First-principles data

BLYP run on ordered In0.5Al0.5Cl3, substitutional selenium on the chlorine site (Se_Cl) in a sheet, site fraction 1/24 finished: net μ_spin per cell = 1 Bohr magnetons, maximum spin magnetic moment on a single atom = 0.876 Bohr magnetons
HSE06 run on Cs4 H1 I1 Te1(1 0 0) (I4mm), 11.3 Å thick finished: ionization energy = 3.0 eV
rVV10 run on HfZr3Se6Te2 (P3m1), Bi substituting for Se (site 2 of 6), 1 in 18 finished: substitution energy E_sub = 2.6 eV
PBEsol+DMFT run on Fe2AlB2 MAB phase finished: largest paramagnetic-state d-shell local moment at long times = 0.659 Bohr magnetons, largest instantaneous d-shell magnetic moment = 1.765 Bohr magnetons